Calculated properties

r²SCAN gives Nb on Zr's site next to a vacancy of O in monoclinic ZrO2 (P21/c) (in its lowest form at each charge) (remark: the supercell may bias an open shell's anisotropy; not checked against measurements) a slope of the formation energy with tensile biaxial strain in the (001) plane (charge 0) of 36 meV/% and a slope of the formation energy with tensile strain under uniaxial stress along [100] (charge 0) of 11 meV/%.